Calculated properties

r2SCAN+rVV10 run on Sb2XeF14 [P-1, #2], Sb-121 Moessbauer spectrometry finished: mean isomer shift δ with respect to InSb = 9.70 mm/s
r2SCAN+rVV10 run on PbBaRb2Sb2 [Pmc21, #26], Sb-121 Moessbauer spectrometry finished: mean isomer shift δ with respect to InSb = 0.30 mm/s
r2SCAN+rVV10 run on Bi2Sb2Te3Se3 [R3m, #160], Sb-121 Moessbauer spectrometry finished: mean isomer shift δ with respect to InSb = -6.63 mm/s
r2SCAN+rVV10 run on Ag2Sr3Sb4 [C2/m, #12], Sb-121 Moessbauer spectrometry finished: mean isomer shift δ with respect to InSb = -0.08 mm/s
r2SCAN+rVV10 run on SrSb2S4 [P21/c, #14], Sb-121 Moessbauer spectrometry finished: mean isomer shift δ with respect to InSb = -5.32 mm/s
r²SCAN run on AgPd4Sr2Sb3 [P-4m2, #115], Sb-121 Moessbauer spectrometry finished: mean isomer shift δ with respect to InSb = 1.29 mm/s
r²SCAN run on Ir2TaScSb2 [Pmn21, #31], Sb-121 Moessbauer spectrometry finished: mean isomer shift δ with respect to InSb = 2.73 mm/s
r2SCAN+rVV10 run on Rh4Ba3Sb4 [Immm, #71], Sb-121 Moessbauer spectrometry finished: mean isomer shift δ with respect to InSb = 1.20 mm/s
r2SCAN+rVV10 run on Ag3SrSb2 [C2/m, #12], Sb-121 Moessbauer spectrometry finished: mean isomer shift δ with respect to InSb = 0.50 mm/s
r²SCAN run on RhFeSb4 [P-1, #2], Sb-121 Moessbauer spectrometry finished: mean isomer shift δ with respect to InSb = -0.45 mm/s
r²SCAN run on NiSb2O6 [P321, #150], Sb-121 Moessbauer spectrometry finished: mean isomer shift δ with respect to InSb = 8.01 mm/s
r2SCAN+rVV10 run on TlSbO3 [P-31c], 121Sb Mössbauer spectrum finished: mean isomer shift δ with respect to InSb = 7.75 mm/s
r2SCAN+rVV10 run on Sb4As3 [R-3m, #166], Sb-121 Moessbauer spectrometry finished: mean isomer shift δ with respect to InSb = -2.82 mm/s
r2SCAN+rVV10 run on CoSb2O3Cl2 [P-1, #2], Sb-121 Moessbauer spectrometry finished: mean isomer shift δ with respect to InSb = -4.68 mm/s
r2SCAN+rVV10 run on HfSc2Sb3 [I4/mmm, #139], Sb-121 Moessbauer spectrometry finished: mean isomer shift δ with respect to InSb = 1.58 mm/s
r²SCAN run on Ti10MnSb5 [I422], 121Sb Mössbauer spectrum finished: mean isomer shift δ with respect to InSb = 2.34 mm/s
r²SCAN run on Ho9CSb5O4 [P4/n, #85], Sb-121 Moessbauer spectrometry finished: mean isomer shift δ with respect to InSb = 1.55 mm/s
r²SCAN run on Pt3VMg2Sb3 [Cc, #9], Sb-121 Moessbauer spectrometry finished: mean isomer shift δ with respect to InSb = 1.94 mm/s
r2SCAN+rVV10 run on La6Sb3Se2S [C2/m, #12], Sb-121 Moessbauer spectrometry finished: mean isomer shift δ with respect to InSb = 1.17 mm/s
r²SCAN run on NiZr2Sb2 [P63/mmc, #194], Sb-121 Moessbauer spectrometry finished: mean isomer shift δ with respect to InSb = 2.27 mm/s
r²SCAN run on CuRh3Sr2Sb4 [P-4m2, #115], Sb-121 Moessbauer spectrometry finished: mean isomer shift δ with respect to InSb = 1.44 mm/s
r2SCAN+rVV10 run on Sn2LaSb2 [Cmcm, #63], Sb-121 Moessbauer spectrometry finished: mean isomer shift δ with respect to InSb = -0.55 mm/s
r²SCAN run on Rh2TiHfSb2 [Pm, #6], Sb-121 Moessbauer spectrometry finished: mean isomer shift δ with respect to InSb = 2.66 mm/s
r²SCAN run on FeYSb2 [P4/nmm, #129], Sb-121 Moessbauer spectrometry finished: mean isomer shift δ with respect to InSb = 0.48 mm/s
r2SCAN+rVV10 run on Cd2Ba2Sb3 [C2/m, #12], Sb-121 Moessbauer spectrometry finished: mean isomer shift δ with respect to InSb = 0.56 mm/s
r²SCAN run on Pd15MnSb4 [P4/mmm, #123], Sb-121 Moessbauer spectrometry finished: mean isomer shift δ with respect to InSb = 0.51 mm/s
r²SCAN run on Ti2CoIrSb2 [Pm], 121Sb Mössbauer spectrum finished: mean isomer shift δ with respect to InSb = 2.94 mm/s
r²SCAN run on Fe3RhSb8 [P2/m], 121Sb Mössbauer spectrum finished: mean isomer shift δ with respect to InSb = -0.45 mm/s
r2SCAN+rVV10 run on SnLaSb2 [C2221, #20], Sb-121 Moessbauer spectrometry finished: mean isomer shift δ with respect to InSb = -0.83 mm/s
r²SCAN run on HfSb [Cmcm], 121Sb Mössbauer spectrum finished: mean isomer shift δ with respect to InSb = 1.20 mm/s
r2SCAN+rVV10 run on Pd3YSr2Sb4 [P-4m2, #115], Sb-121 Moessbauer spectrometry finished: mean isomer shift δ with respect to InSb = 0.44 mm/s
r2SCAN+rVV10 run on Sr3Ba3Sb2N2 [P63/mmc, #194], Sb-121 Moessbauer spectrometry finished: mean isomer shift δ with respect to InSb = 1.39 mm/s